{"formula": "CaHgO2", "sg": "P63/mmc", "xc": "r2SCAN meta-GGA", "remark": "doubtful: two programs disagree under PBEsol", "calculated VBM–CBM gap [eV]": 2.64}
{"formula": "Hf2 N1 Ti1", "sg": "Cmmm, No. 65", "xc": "HSE06 hybrid DFT", "DOS near EF (about ±0.2 eV) [states/eV per atom]": 0.392, "mean Fermi speed [10⁵ m/s]": 4.443}
{"formula": "monoclinic copper germanium sulphide", "xc": "r2SCAN+D3(BJ)-ATM", "average volume per atom [Å³/atom]": 18.0}
{"formula": "Al1 Rh4 Ti1 Zn2", "sg": "P4/mmm, No. 123", "xc": "DFT (PBEsol)", "DOS near EF (about ±0.2 eV) [states/eV per atom]": 0.219, "Hill-averaged shear modulus GH [GPa]": 97.43, "Hill Young's modulus EH [GPa]": 253.6, "elastic stiffness coefficient c11 [GPa]": 350.4, "elastic stiffness coefficient c12 [GPa]": 121.4, "elastic stiffness coefficient c13 [GPa]": 165.8}
{"formula": "Li6 Lu1 P4 Y1", "sg": "C2/m, No. 12", "xc": "r2SCAN meta-GGA", "ΔHf [eV atom⁻¹]": -1.15}
{"formula": "ordered AlP0.5As0.25Sb0.25", "sg": "I-42m, No. 121", "xc": "r2SCAN meta-GGA", "remark": "without LO-TO splitting", "highest-frequency Γ mode without LO–TO splitting [1/cm]": 400}
{"formula": "Au1 Ta1", "sg": "P4/nmm, No. 129", "xc": "DFT (PBEsol)", "remark": "doubtful", "DOS near EF (about ±0.2 eV) [states/eV per atom]": 0.769}
{"formula": "Al3 As4 B3 Sb2", "sg": "P3m1, No. 156", "case": "(0001)-plane biaxial strain: -0.75%", "xc": "SevenNet-l3i5+D3(BJ) (machine-learned potential)", "average volume per atom [Å³/atom]": 18.9}
{"formula": "As1 In3 P2", "sg": "Imm2, No. 44", "xc": "r2SCAN+SOC", "calculated smallest direct gap [eV]": 0.630}
{"formula": "ordered Mg0.5Cd0.5S0.5Te0.5", "sg": "P3m1, No. 156", "case": "uniaxial [0001] strain of +1%", "xc": "revTPSS", "calculated smallest direct gap [eV]": 0.853}
{"formula": "Ra1 S1 Sr1 Te1", "sg": "R3m, No. 160", "xc": "DFT (PBEsol)", "average volume per atom [Å³/atom]": 35.2}
{"formula": "TaNS", "sg": "C2/m", "xc": "DFT (PBEsol)", "remark": "doubtful: it relaxed to a cell whose proportions differ from the given one's by over 8%", "calculated VBM–CBM gap [eV]": 0.90}
{"formula": "Au1 Cs1 Mg1 S1 Se1", "sg": "C2/m, No. 12", "xc": "PBE0", "remark": "doubtful: it includes the strain energy of another functional's geometry", "formation energy referenced to the Cmme phases of CsMgAuS2 and CsMgAuSe2 [meV atom⁻¹]": 1.969}
{"formula": "Na2CdSiS3Te", "sg": "Cm", "xc": "PET-MAD-S 1.6 (machine-learned potential)", "average volume per atom [Å³/atom]": 25.3}
{"formula": "Ag1 Au3 Cu2", "sg": "P4/mmm, No. 123", "case": "using the Pd3AgCu2 cell parameters", "xc": "HSE06 hybrid DFT", "calculated VBM–CBM gap [eV]": 0.00}
{"formula": "Ti2AuAg3", "sg": "P4mm", "xc": "PET-OMat-S (machine-learned potential)", "elastic stiffness coefficient c11 [GPa]": 128.5, "elastic stiffness coefficient c12 [GPa]": 136.4, "elastic stiffness coefficient c13 [GPa]": 87.58, "elastic stiffness coefficient c33 [GPa]": 203.1, "elastic stiffness coefficient c44 [GPa]": 62.98}
{"formula": "Hf4 Pd1 Pt1", "sg": "P4/mmm, No. 123", "xc": "r2SCAN meta-GGA", "basal-plane ρe-ph at 300 K [μΩ-cm]": 15.21, "c-axis resistivity due to electron-phonon scattering at 300 K [μΩ-cm]": 21.39, "λep": 0.353, "electron MFP at 300 K [nm]": 8.191}
{"formula": "ordered Mg0.8Zn0.2O", "sg": "R-3m, No. 166", "xc": "PET-OMAD-S (machine-learned potential)", "Hill-averaged shear modulus GH [GPa]": 109.6, "Hill Young's modulus EH [GPa]": 270.8, "elastic stiffness coefficient c11 [GPa]": 339.2, "elastic stiffness coefficient c12 [GPa]": 94.07, "elastic stiffness coefficient c13 [GPa]": 79.96, "elastic stiffness coefficient c33 [GPa]": 350.6}
{"formula": "LaAuSi", "sg": "Pmmm", "xc": "r2SCAN meta-GGA", "ΔHf [eV atom⁻¹]": -0.92}
{"formula": "In1 N2 Ti7", "sg": "Fm-3m, No. 225", "xc": "HSE06 hybrid DFT", "remark": "doubtful: it includes the strain energy of another functional's geometry", "ΔHf [eV atom⁻¹]": -0.87}
{"formula": "BaSi2", "sg": "P4332", "case": "-2% biaxial strain in the (111) plane", "xc": "SG4", "lowest q = 0 optical phonon frequency ν_opt (minus sign if imaginary) [1/cm]": 56.98}
{"formula": "Al1 La2 O1 Sr1", "sg": "P4/mmm, No. 123", "xc": "DFT (PBEsol)", "bulk modulus B0 [GPa]": 62}
{"formula": "HfMo2VC4", "sg": "P4/mmm", "xc": "r2SCAN meta-GGA", "average volume per atom [Å³/atom]": 10.5}
{"formula": "Al1 C2 Ti1 V4", "sg": "P-6m2, No. 187", "xc": "DFT (PBEsol)", "lowest q = 0 optical phonon frequency ν_opt (minus sign if imaginary) [1/cm]": -108.1}